Computed values

formula & symmetry & system & method & remark & highest zone-center phonon frequency [cm⁻¹] \\
\hline
tetragonal InGaN$_{2}$ & P-4m2, no. 115 & under biaxial strain of +1% in the (001) plane & PBE+D4 & without LO-TO splitting & 600 \\